Tl2LaHoS4 (space group P2/m, monoclinic) was studied in r2SCAN+rVV10, where its CBM effective mass equals 1.10 m_e. Mg4B6O12Se (space group I-43m, cubic) was studied in r2SCAN, where its CBM effective mass equals 0.48 m_e.